Simulation summary

[r2SCAN+rVV10] Ag3Sn2Si3P6 (I-43m, cubic): density = 4.96 g/cm3, ΔE vs. competing phases = -57 meV atom⁻¹, cohesive energy = 3.90 eV/atom
[r²SCAN] Zr3AuN (Cmcm): density = 9.16 g/cm3, ΔE vs. competing phases = -71 meV atom⁻¹, cohesive energy = 6.19 eV/atom, DOS(EF) = 0.63 per eV per atom
[r²SCAN] CaZr4N5 (I4/m, tetragonal): density = 6.39 g/cm3, ΔE vs. competing phases = 25 meV atom⁻¹, cohesive energy = 6.74 eV/atom, DOS(EF) = 0.25 per eV per atom
[r2SCAN+rVV10] Ge8VAs7Te20 (Cm): density = 6.28 g/cm3, ΔE vs. competing phases = 34 meV atom⁻¹, cohesive energy = 3.07 eV/atom, DOS(EF) = 0.19 per eV per atom
[r²SCAN] Zn7Si9Sb16 (P-4): density = 4.98 g/cm3, ΔE vs. competing phases = 111 meV atom⁻¹, cohesive energy = 2.86 eV/atom, DOS(EF) = 0.17 per eV per atom
[r2SCAN+D4] Yb2Te5O13 (P-1, triclinic): density = 6.64 g/cm3, ΔE vs. competing phases = -3 meV atom⁻¹
[r2SCAN+rVV10] Al2Te3 (Cc, monoclinic): density = 4.55 g/cm3, ΔE vs. competing phases = 5 meV atom⁻¹, cohesive energy = 3.52 eV/atom; vs measured: Al2Te3 (phase not stated): density = 4.5 g/cm³ (300 K), cohesive energy = 3.36 eV per atom (heats of formation)
[r²SCAN] PtCdSi (Pnma, orthorhombic): density = 11.04 g/cm3, ΔE vs. competing phases = 63 meV atom⁻¹, cohesive energy = 4.22 eV/atom, DOS(EF) = 0.27 per eV per atom